formula & symmetry & system & theory & remark & quadrupole coupling eQVzz/h of ²⁵Mg [MHz] & net spin on the atom (in its Voronoi cell) [electrons] \\
\hline
MgO (magnesium oxide) & Fm-3m, #225 & vacant Mg site (VMg), charge +1, spin 3/2, about C2v symmetry, nucleus: Mg with 6 O at 2.06 to 2.13 Å, 2.12 Å from the atom with the most spin, mean of 2 alike & r2SCAN on HSE06 geometries & HSE06, which gave the structure, may spread the hole too far & -1.65 & -0.009 \\